Simulation summary

Ge1 S4 Se4 Si3 (P1, No. 1) was studied in r2SCAN+D3(BJ), where its SiSSe–GeSSe mixing energy (P21/c endmembers as reference) equals 0.457 meV atom⁻¹.